Calculated properties

compound  method  shortest interfacial C–Mo bond, adsorbate C to surface Mo [angstrom]  shortest interfacial O–Mo bond, adsorbate O to surface Mo [angstrom]  longest carbon-carbon bond length in the adsorbate [angstrom]  C–O bond length in the adsorbate [angstrom]  C–H bond length in the adsorbate [angstrom]
CC(O)CHC(C)O adsorbed on the Mo (111) facet  rev-vdW-DF2  2.14  2.08  1.49  1.36  1.09